Simulation summary

Crystal; System; Method; Remark; Quadrupole coupling C_Q of ¹⁷O [MHz]
low-density amorphous InGaZnO₄ (4.75 g/cm³); "O atom (bonded to 3 In; 3.11 Å from the defect) at interstitial H (charge -1; as H on metal; nearest metals Ga at 1.6 Å, Zn at 2.1 Å, Ga at 3.2 Å, Zn at 3.4 Å and In at 3.7 Å)"; LAK on r2SCAN geometries; "such values missed their lab check; a learned potential made the glass; usually not the lowest form at this charge"; 4.63